LiSrPO4 (P61)
functional: DFT-r2SCAN
remark: signs depend on the cell's orientation
piezoelectric tensor component e14: -0.09 C/m2
piezoelectric tensor component e15: -0.09 C/m2
piezoelectric tensor component e31: 0.06 C/m2
piezoelectric tensor component e33: 0.26 C/m2